Calculated properties

compound & functional & shortest bond from adsorbate Br to surface Hf [Å] & longest Br-Si bond length within the adsorbate [Å] \\
\hline
SiBr$_4$ on Si-terminated HfSi(210) (b < c < a setting) & rev-vdW-DF2 & 2.83 & 2.31 \\